{"compound": "monoclinic ZrO2", "space_group": "P21/c", "system": "Si incorporated on the Zr sublattice neighboring an O monovacancy (SiZr–VO), charge +2, on the O site with 4 Zr at 2.15 to 2.27 Å and the O site with 3 Zr at 2.05 to 2.16 Å, atom: Zr with 6 O at 2.02 to 2.24 Å, 2.2 Å from the defect", "method": "HSE06 ΔSCF on r²SCAN geometries", "remark": "such values missed their lab check, which had only other elements", "Zr 3d binding energy shift with respect to the pristine bulk [eV]": 0.66}
{"compound": "reaction cymene* → cyclo[C(C(CH3)2)CHCHC(CH3)CHCH]* + H* on Ru(0001)", "system": "cymene: p-cymene", "method": "r²SCAN+rVV10//rev-vdW-DF2", "remark": "the same calculation in rev-vdW-DF2 missed its lab check", "intrinsic activation energy of the surface step, from the adsorbed reactant [eV]": 0.11, "transition-state level on the energy profile, with the gas-phase reactant as zero [eV]": -3.14}
{"compound": "gas-phase ligand exchange between Ta(N(CH3)2)5 and SiH4 yielding Ta(N(CH3)2)4(SiH3) and HN(CH3)2", "method": "PBE0-D3(BJ)//ωB97X-D3(BJ)", "remark": "not checked against measurements", "ΔH_rxn at 298 K [kJ/mol]": 50.6}
{"compound": "amorphous In-Ga-Zn oxide (In:Ga:Zn = 4:2:3)", "system": "In atom (neighbours O at 2.04, 2.04, 2.06 and 2.07 Å; nearest metal Ga at 3.26 Å; 4.85 Å from the defect) at an O vacancy (charge +1; the missing O was bonded to 1 In, 1 Ga and 1 Zn; nearest metals Ga at 1.9 Å, Zn at 2.4 Å, In at 2.5 Å, Zn at 2.9 Å and In at 3.5 Å)", "method": "r²SCAN", "remark": "a learned potential made the glass; it may ionize in a larger cell; this form is never the stable one in HSE06", "s-projected atomic spin population (PAW sphere) [electrons]": 0.006, "atomic p spin population (PAW sphere) [electrons]": 0.001, "d component of the site-projected spin magnetisation (PAW sphere) [electrons]": 0.001}
{"compound": "clean buckled-dimer Ge(100)-p(2×2)", "system": "reaction Hf(NMe2)3* → Hf(NMe2)2* + NMe2* (further dissociation; following Hf(NMe2)4 → Hf(NMe2)3* + NMe2*; the grafted Hf is bonded to three Ge of the surface), 1.28 nm² supercell", "method": "transition-state theory on rev-vdW-DF2//r²SCAN+rVV10", "remark": "not checked against measurements", "log10(k/s⁻¹) from an intermediate at 100 °C": -17.5, "log10(k/s⁻¹) from an intermediate at 200 °C": -11.3, "log10(k/s⁻¹) from an intermediate at 300 °C": -7.3, "log10(k/s⁻¹) from an intermediate at 400 °C": -4.5}
{"compound": "InGaZnO4", "space_group": "P2/m", "system": "Zn-on-Ga antisite neighboring H in an interstitial position (Zn_Ga–H_i), ordered-cation model, N↑ − N↓ equivalent to 1 μB at q = +1 and 0 μB at q = 0", "method": "HSE", "(+/0) CTL above the VBM [eV]": 0.15, "(+/0) CTL below the CBM [eV]": 2.87}
{"compound": "a 4-atom Co cluster on Ti(0001)", "system": "unreacted with the surface", "method": "r²SCAN+rVV10", "remark": "this method missed its lab check; the slab's magnetism may be an artefact; its magnetic state differs between methods", "energy of the heaped or upright form less the flat-lying form [eV]": 1.58}
{"compound": "HNEt2 adsorbed on hydroxylated monoclinic HfO2(-111), with 2.3 terminal OH and 2.3 bridging OH per nm²", "system": "coverage 0.76 per nm², intact", "method": "ωB97M-V//r²SCAN+rVV10", "remark": "not checked against measurements", "adsorption energy, negative when adsorption is favourable [eV]": -1.59}
{"compound": "amorphous oxide with a metal composition of In:Ga:Zn = 1:3:2", "system": "O atom (bonded to 1 In and 2 Ga; 2.66 Å from the defect) at interstitial H (charge +1; as a hydroxyl; nearest metals Ga at 2.4 Å, Ga at 2.5 Å, Ga at 2.5 Å, Ga at 2.7 Å and In at 3.2 Å)", "method": "r²SCAN", "remark": "not checked against measurements; a learned potential made the glass; without the cell's charged background, about 0.2 eV higher per unit of positive charge; with the core hole its sign may differ", "initial-state chemical shift of the O 1s binding energy from its mean in the defect-free film [eV]": 0.14, "initial-state ΔBE(O 1s) vs. the same atom without the defect [eV]": 0.12}
{"compound": "Ga dangling bond (backed by two As and one O) with added H near the interface of Al2O3 on Ga-terminated GaAs(001)", "system": "distance into GaAs from interface 1: 0.7 Å (upper cation-terminated (001) face of GaAs, Al2O3 overlayer)", "method": "HSE", "remark": "one site in one model; a lower structure may be missing; not checked against measurements", "binding energy (positive if bound) relative to interstitial H 8.1 Å into the GaAs (Fermi level at the VBM of GaAs) [eV]": 0.53, "binding energy (positive if bound) relative to interstitial H 8.1 Å into the GaAs (Fermi level at mid-gap of GaAs) [eV]": 1.78, "binding energy (positive if bound) relative to interstitial H 8.1 Å into the GaAs (Fermi level at the CBM of GaAs) [eV]": 1.88}
{"compound": "an O vacancy in a stack of monoclinic HfO2(010) between Pt(111) electrodes", "system": "2.1 Å from the electrode's outer plane at interface 1, at a site bonded to 2 Hf + 1 Pt, 9.4×10¹³ per cm²", "method": "GGA-PBEsol", "remark": "one site in one model", "defect-induced gain in Bader electrons of the electrode": 0.83}
{"compound": "gas-phase dissociative ionization e⁻ + SnMe3(dmae) → SnMe3 + dmae⁺ (rearranged) + 2 e⁻", "system": "dmae: 2-dimethylaminoethoxo", "method": "B2GP-PLYP-D3(BJ)//ωB97X-D3(BJ)", "remark": "not checked against measurements", "thermochemical reaction threshold ΔE(0 K) [eV]": 8.45}